{"compound": "BaNiSn2", "space_group": "R-3m", "method": "PET-OMat-S (machine-learned potential)", "shear modulus (Hill average) [GPa]": 30.20, "Young's modulus (Hill average) [GPa]": 74.90, "elastic constant C11 [GPa]": 100.4, "elastic constant C12 [GPa]": 30.85, "elastic constant C13 [GPa]": 27.34, "elastic constant C33 [GPa]": 68.45}
{"compound": "monoclinic AgO₃Se", "space_group": "P2₁/m, #11", "system": "ultrathin sheet, 1-layer slab", "method": "HSE03", "density of states within about 0.2 eV of the Fermi level [states/eV per atom]": 0.363}
{"compound": "orthorhombic BaLa₂O₈SrV₂", "space_group": "Amm2, #38", "method": "DFT-PBEsol", "formation energy [eV/atom]": -2.9}
{"compound": "orthorhombic MgO₃V", "space_group": "Cmcm, #63", "method": "r²SCAN+rVV10", "largest spin moment on one atom [μB]": 0.788}
{"compound": "InSb3S2Te4", "space_group": "Pm", "method": "HSE06+D3", "calculated band gap [eV]": 0.7}
{"compound": "tetragonal Ag₂AlMnS₄", "space_group": "I-4, #82", "system": "V_Ag⁰ (site 1 of 2), 32-atom host supercell", "method": "DFT-PBEsol", "spin polarisation near the Fermi level [%]": 98.19, "net spin moment of the cell [μB]": 15, "largest spin moment on one atom [μB]": 3.620}
{"compound": "monoclinic Ba₂O₉V₃", "space_group": "P2₁, #4", "system": "W_V (site 2 of 3), 1 in every 6 substituted", "method": "DFT-r2SCAN", "lattice constant a [Å]": 8.649, "lattice constant b [Å]": 5.808, "lattice constant c [Å]": 9.523, "mean distance from the doped site to its 4 nearest neighbours [Å]": 1.778, "change in volume per atom [%]": 3.104}
{"compound": "orthorhombic AgBaTbTe₃", "space_group": "Cmcm, #63", "system": "V_Ag⁰, vs. pure elements, 36 atoms/cell", "method": "DFT-PBEsol", "remark": "not the ground state; doubtful", "formation energy [eV]": 0.9}